Within HSE06@PBE, ordered Cs0.5K0.5HF2 in I422 (+1.6% biaxial strain parallel to (001)) is found to have a theoretical band-gap energy of 8.65 eV.